Calculated properties

an ordered NaSn₀.₅Ge₀.₅I₁.₅Br₁.₅(203̄) slab (P2₁/m, no. 11) was studied in r2SCAN+rVV10, where its surface formation energy equals 0.2 J m-2.
Within r2SCAN meta-GGA, a HfTa₂ReOsB₂(106) slab (Amm2, no. 38) is found to have a surface formation energy of 3.1 J m-2.
a Co₂NiB(111) slab (Pnma, no. 62) was studied in r2SCAN meta-GGA, where its surface formation energy equals 2.6 J m-2.
Within r2SCAN meta-GGA, the (10-17) surface of SrHf(BO3)2 (R-3) (remark: perhaps lowered by a distortion) is found to have a surface formation energy of 0.8 J m-2.
a KNa₂AlF₆(011̄2) slab (R3, no. 146) was studied in r2SCAN meta-GGA, where its surface formation energy equals 0.6 J m-2.
Within r2SCAN meta-GGA, a PtSbP(210) slab (P2₁3, no. 198) is found to have a surface formation energy of 1.4 J m-2.
a Ta₅Ga₃C(101̄0) slab (P6₃/mcm, no. 193) was studied in r2SCAN meta-GGA, where its surface formation energy equals 2.4 J m-2.
Within r2SCAN+rVV10, a (S₄)(S₆)(As₄O₆)₂(201) slab (Cm, no. 8) is found to have a surface formation energy of 0.1 J m-2.
a Zr₆In₂N(111) slab (Fm3̄m, no. 225) was studied in r2SCAN meta-GGA, where its surface formation energy equals 1.5 J m-2.
an α-silver antimony sulfide(101) slab (C2/c, no. 15) (differently terminated) was studied in r2SCAN+rVV10, where its surface formation energy equals 0.5 J m-2.
an ordered NaIn₀.₅Ga₀.₅Sn₂(120) slab (P2₁, no. 4) was studied in r2SCAN+rVV10 (remark: may be polar), where its surface formation energy equals 0.7 J m-2.
a (BF₃)(SeOF₂)(CF₄)₂(110) slab (P1, no. 1) was studied in r2SCAN+D4, where its surface formation energy equals 0.1 J m-2.
Within r2SCAN meta-GGA, a Sr₂Pd₂Al(001) slab (Immm, no. 71) is found to have a surface formation energy of 0.6 J m-2.
Within r2SCAN meta-GGA, a Ta₂WB₂(211) slab (P4/mbm, no. 127) is found to have a surface formation energy of 3.6 J m-2.
Within r2SCAN meta-GGA, a KNa₂Pb₃Mg₃In₃Se₁₂(131) slab (P2/m, no. 10) is found to have a surface formation energy of 0.3 J m-2.
a NaCa₂SbO(101) slab (P4/mmm, no. 123) was studied in r2SCAN+rVV10 (remark: may be polar), where its surface formation energy equals 1.5 J m-2.